Calculated properties

| Crystal | Case | Method | Remark | Ionization energy [eV] |
|---|---|---|---|---|
| ordered Cd₀.₅Mg₀.₅Cl₂ | isolated sheet | HSE06@PBE | - | 8.93 |
| GeSb₂Te₄ | isolated sheet | revTPSS | doubtful | 4.54 |
| PbO | sheet | HSE06@PBE | - | 5.48 |
| SnHfSSe₃ | isolated sheet, +1.5% biaxial strain in its plane | DFT-HSE06 | - | 6.38 |
| ReNbS₄ | isolated sheet | DFT-r2SCAN | - | 5.96 |
| AlN | isolated sheet | PBE+D4 | - | 5.32 |
| HfSn2SSe5 | sheet, +0.5% uniaxial strain along a shortest lattice vector | HSE06@PBE | doubtful | 6.48 |
| GeInSbSe₄ | isolated sheet, on the lattice of GeBiSbSe4 | DFT (LDA) | doubtful | 5.57 |